Cu2YLaSb4 [No. 99], neutral La monovacancy, supercell size: 32 atoms, reference: pure elements by PBEsol => formation energy 4.14 eV